Simulation summary

SevenNet-0 (machine-learned potential) predicts that TiNiCu2 [P2_1/m, No. 11] (remark: doubtful: it relaxed to a cell whose proportions differ from the given one's by over 8%) has a wavenumber of the lowest-lying optical phonon at the Brillouin zone centre (negative if imaginary) of 42.98 cm-1.

PET-MAD-S 1.6 (machine-learned potential) gives Ca2AgGa5 [Cmcm, No. 63] a wavenumber of the lowest-lying optical phonon at the Brillouin zone centre (negative if imaginary) of 47.65 cm-1.

DFT (PBEsol) predicts that Sc6Ir5Pt [Cmmm] has a wavenumber of the lowest-lying optical phonon at the Brillouin zone centre (negative if imaginary) of 91.33 cm-1.

rigid-ion Morse (force field) gives Sr5CaO6 [C2/m, No. 12] a wavenumber of the lowest-lying optical phonon at the Brillouin zone centre (negative if imaginary) of 118.1 cm-1.

DFT (PBEsol) gives BaIrPdO6 [P312, No. 149] a wavenumber of the lowest-lying optical phonon at the Brillouin zone centre (negative if imaginary) of 88.24 cm-1.

DFT (PBEsol) predicts that NbW4 [C2/m, No. 12] has a wavenumber of the lowest-lying optical phonon at the Brillouin zone centre (negative if imaginary) of 131.7 cm-1.

DFT (PBEsol) predicts that BaPtTe [P6_3/mmc, No. 194] has a wavenumber of the lowest-lying optical phonon at the Brillouin zone centre (negative if imaginary) of 46.43 cm-1.

SevenNet-0 (machine-learned potential) gives YSc2PtGa3Ge2 [Amm2, No. 38] a wavenumber of the lowest-lying optical phonon at the Brillouin zone centre (negative if imaginary) of 65.55 cm-1.

DFT (PBEsol) gives Ti3Au5 [P4/mmm, No. 123] a wavenumber of the lowest-lying optical phonon at the Brillouin zone centre (negative if imaginary) of 45.98 cm-1.

SevenNet-0 (machine-learned potential) gives CaAuZn3 [Cmcm, No. 63] a wavenumber of the lowest-lying optical phonon at the Brillouin zone centre (negative if imaginary) of 24.61 cm-1.

MACE-MPA-0 (machine-learned potential) predicts that Ca6Mg2O [Fm-3m, No. 225] has a wavenumber of the lowest-lying optical phonon at the Brillouin zone centre (negative if imaginary) of 44.02 cm-1.

MACE-MPA-0 (machine-learned potential) predicts that Rh3Si [I4/mcm, No. 140] has a wavenumber of the lowest-lying optical phonon at the Brillouin zone centre (negative if imaginary) of 39.36 cm-1.